First-principles data

bare (110) face of tungsten, WCl5 adsorbed on a full inhibitor layer of (dimethylamino)trimethylsilane (bound by SiMe3(NMe2) → SiC5H14N* + ½ H2; 2.0 per nm²), surface cell area 1.48 nm² / rev-vdW-DF2//r2SCAN+rVV10 (remark: not checked against measurements; the inhibitors move aside, over an unknown barrier) / molecular adsorption energy (negative if bound) -4.65 eV
amorphous SiO2 with 4.1 OH per nm², tetrakis(dimethylamido)hafnium adsorbed on a full inhibitor layer of CF3COOH (bound by CF3COOH + OH* → C2O2F3* + H2O; 3.4 per nm²), 1.45 nm² cell / HSE06-D3(BJ)//r2SCAN+rVV10 (remark: not checked against measurements; one patch of a glass that a learned potential made; the slab has a lower form) / molecular adsorption energy (negative if bound) -0.36 eV